Calculated properties

Crystal, Space group, Case, Method, Result
Fe4PtPd, F-43m, ++−− spin pattern, DFT-PBEsol, largest spin moment on one atom 2.110 μB; energy relative to the parallel start 188.2 meV per Fe atom
Cs2MnF4, I4/mmm, -, vdW-DF, largest spin moment on one atom 4.654 μB
La2MnZnAs2S2, P-4m2, +1% biaxial strain in the (100) plane, AM05, largest spin moment on one atom 3.939 μB
C8H5NiS5, P2_1, under 3 GPa, PBEsol+SOC, "largest spin moment on one atom 0.322 μB; largest orbital moment on one atom, in size 0.020 μB"